| Compound | Symmetry | System | Functional | Surface energy [J m⁻²] |
|---|---|---|---|---|
| ordered In0.75Al0.25Bi | P-43m | (210) face | r2SCAN+rVV10 | 0.5 |